Computed values

r2SCAN+rVV10 shifted to the HSE06 gap gives C6H16BrN (P21) a refractive index at long wavelengths of 1.60, an electronic permittivity of 2.55, a refractive index at 589 nm of 1.61, a birefringence at long wavelengths of 0.013, a birefringence at 589 nm of 0.014 and a Abbe number of 53.

r2SCAN shifted to the HSE06 gap predicts that Ga2BeLa2O7 (P-421m) has a refractive index at long wavelengths of 1.88, an electronic permittivity of 3.52, a refractive index at 589 nm of 1.90, a birefringence at long wavelengths of 0.018, a birefringence at 589 nm of 0.018 and a Abbe number of 44.